{"formula": "GaN in the P63mc structure containing 6.1×10²⁰ fluorine impurities per cubic centimeter on 1.39% of the nitrogen lattice positions", "case": "neutral dopant superlattice, lattice fixed at the undoped r2SCAN value, C_s site, without SOC", "xc": "r2SCAN", "remark": "not checked against measurements; another form is close in energy, and other methods may prefer it; one dopant per cell can't show mixed charge states", "number of itinerant carriers in the host bands per dopant": 0.00}